DFT results

| Formula | Space group | Theory | Result |
|---|---|---|---|
| triclinic CsKTa2S6 | P1, No. 1 | hybrid DFT (HSE06) | theoretical Eg (direct) 2.01 eV |
| triclinic Sr5Hg7Ti12O36 | P-1, No. 2 | DFT (r2SCAN) | crystal density 7.14 g/cm^3; energy above the convex hull of competing phases 39 meV atom⁻¹; cohesive energy (E_coh) 5.50 eV per atom |